Calculated properties

r2SCAN+rVV10 predicts that the (100) face of Cs-Au compound Cs2Au3 (Immm) has a work function Φ of 2.41 eV.

r2SCAN meta-GGA gives V3MoN4 (vanadium molybdenum nitride) (Fmm2) a bulk modulus of 361 GPa.

r2SCAN meta-GGA gives Mg3AlB6O (R3m) a shear modulus of 132 GPa and an elastic modulus (E) of 314 GPa.

r2SCAN meta-GGA gives the (111) face of Fe-Pt-Al compound FePtAl2 (P4/mmm) a surface formation energy of 1.57 J m⁻².

HSE06 hybrid DFT predicts that VO(OH) (R3m) has a calculated bandgap energy of 2.84 eV.

r2SCAN meta-GGA gives LaRh3B2 (lanthanum rhodium boride) (P6/mmm) a magnetic moment of 0.00 Bohr magnetons per atom.

r2SCAN meta-GGA gives LuBiO4 (Cmmm) a bulk modulus of 158 GPa.

r2SCAN meta-GGA predicts that the Nb-V-Al compound NbVAl2 (P4/mmm) has a shear modulus of 63.4 GPa and an elastic modulus (E) of 166 GPa.

r2SCAN+rVV10 predicts that K2SnSbCl (P3m1) has a calculated bandgap energy of 1.44 eV.

r2SCAN+U gives Y2Cu12MgO16 (yttrium copper magnesium oxide) (Fm-3) a shear modulus of 29 GPa and an elastic modulus (E) of 82 GPa.

r2SCAN+rVV10 predicts that In2AlS4 (indium aluminum sulfide) (Imma) has a volume of 21.4 Å³ per atom.

r2SCAN+rVV10 gives Mg4CuAg3Sb4 (magnesium copper silver antimonide) (I-4c2) a volume of 21.4 Å³ per atom.

r2SCAN meta-GGA predicts that the (112) face of Nb-Zn-Ga compound NbZn2Ga (P4/mmm) has a surface formation energy of 1.83 J m⁻².

DFT (PBEsol) gives the (111) face of Co2P (cobalt phosphide) (Fm-3m) (no spin) a work function Φ of 4.52 eV.

r2SCAN meta-GGA predicts that the Fe-Ir compound Fe5Ir3 (Cmmm) has a magnetic moment of 2.31 Bohr magnetons per atom.

DFT (PBEsol) gives BaRh2Ge2 (barium rhodium germanide) (I4/mmm) a bulk modulus of 74 GPa.